1. clean Ru(0001) surface, tricarbonyl(1,3-cyclohexadiene)ruthenium adsorbed on a full inhibitor layer of acetic acid (bound by AcOH → C2H3O2* + ½ H2; 7.6 per nm²), surface cell area 1.57 nm²: optB88-vdW//r2SCAN+rVV10 (remark: not checked against measurements) molecular adsorption energy (negative if bound) -0.59 eV
2. amorphous Si3N4 with 4.3 NH2 and 4.3 NH per nm², (1-ethyl-1,4-cyclohexadiene)(ethylbenzene)ruthenium adsorbed on a full inhibitor layer of acetylacetone (enol) (bound by Hacac + NH2* → C5H7O2* + NH3; 3.4 per nm²), less one molecule per cell,, 1.16 nm² cell: rev-vdW-DF2//r2SCAN+rVV10 (remark: not checked against measurements; one patch of a glass that a learned potential made; the slab has a lower form) molecular adsorption energy (negative if bound) -0.72 eV
3. SiOCH, modeled as methylated amorphous SiO2 with 2.8 Si-CH3 and 1.4 OH per nm², tris(acetylacetonato)ruthenium adsorbed on a full inhibitor layer of bis(dimethylamino)dimethylsilane (bound by SiMe2(NMe2)2 + H* → SiC4H12N* + C2H7N; 0.7 per nm²), surface cell area 1.45 nm²: optB88-vdW//r2SCAN+rVV10 (remark: not checked against measurements; crowded by its periodic images; one patch of a glass that a learned potential made; the slab may have a lower form) molecular adsorption energy (negative if bound) -1.43 eV
4. clean W(110) surface, Mo(CO)6 adsorbed on a full inhibitor layer of benzenethiol (bound by PhSH → C6H5* + S* + ½ H2; 2.0 per nm²), less one molecule per cell,, surface cell area 1.48 nm²: rev-vdW-DF2//r2SCAN+rVV10 (remark: not checked against measurements) molecular adsorption energy (negative if bound) -0.49 eV